DFT results

Crystal & Symmetry & Theory & Principal component of the electric field gradient at the phosphorus site [×10²¹ V/m²] & Asymmetry parameter η of the P EFG tensor & Principal component of the electric field gradient at the nitrogen site [×10²¹ V/m²] & Asymmetry parameter η of the N EFG tensor & Magnitude of the N quadrupole coupling constant [MHz] & Highest ν_NQR(N) [MHz] \\
\hline
Nb6P2N & C2/m & r2SCAN meta-GGA & 1.45 & 0.11 & -0.35 & 0.20 & 0.172 & 0.138 \\